Calculated properties

compound, symmetry, case, functional, result
orthorhombic Sr2GeO4, "Fddd, No. 70", -, r2SCAN, volume per atom 16.1 Å³ per atom
monoclinic Fe3Co4Ni5, "P2/m, No. 10", "Zn_Ni defect (site 1 of 3), on 1 of 10 sublattice sites", PBEsol, density of states N(E) averaged over approximately EF ± 0.4 eV 0.889 states/eV per atom; spin polarisation near the Fermi level -41.74 %; net magnetic moment of the simulation cell (spin only) 33.39 μ_B; maximum local spin moment 2.715 μ_B
monoclinic Ga4N3As, "Pm, No. 6", "V_N× defect (site 3 of 3), vs. pure elements, 32 atoms/cell", PBEsol, E_form 1.57 eV
hexagonal HfIr3B4, "P63/m, No. 176", "Ir_Hf× defect, calculated in a cell of 32 atoms", rev-vdW-DF2, density of states N(E) averaged over approximately EF ± 0.4 eV 0.263 states/eV per atom